Computed values

We ran MACE-MPA-0 (machine-learned potential) on Ni6CSn2 (P-62m) and found that its lowest zone-center optical phonon frequency (negative if imaginary) is -42.56 1/cm.
We ran PET-MAD-S 1.6 (machine-learned potential) on TaSi3C2Ge2 (P3m1) and found that its lowest zone-center optical phonon frequency (negative if imaginary) is 63.47 1/cm.
When a two-dimensional (2D) nanosheet of SnSSe (ε_biax = +3% in plane) is calculated with PET-OMAD-S (machine-learned potential), the lowest zone-center optical phonon frequency (negative if imaginary) is 131.4 1/cm.
When TiSiO4 (titanium orthosilicate) (P2) is calculated with SevenNet-0 (machine-learned potential), the lowest zone-center optical phonon frequency (negative if imaginary) is -97.67 1/cm.
When In4AsN3 (P-43m) (+0.75% axial strain in the [111] direction) is calculated with DFT-PBE, the lowest zone-center optical phonon frequency (negative if imaginary) is 82.27 1/cm.
We ran MACE-MPA-0+D3(BJ) (machine-learned potential) on Sb2SSeI2 (Pmn2_1) and found that its lowest zone-center optical phonon frequency (negative if imaginary) is 23.81 1/cm.
We ran DFT (r2SCAN) on a two-dimensional (2D) nanosheet of MoTe2 (molybdenum(IV) telluride) (uniaxial strain εyy = +0.8%, y in-plane and ⊥ shortest lattice vector) and found that its lowest zone-center optical phonon frequency (negative if imaginary) is 117.0 1/cm.
We ran DFT-PBEsol on BaAgBi (P6_3/mmc) (at 1.5 GPa) and found that its lowest zone-center optical phonon frequency (negative if imaginary) is 24.71 1/cm.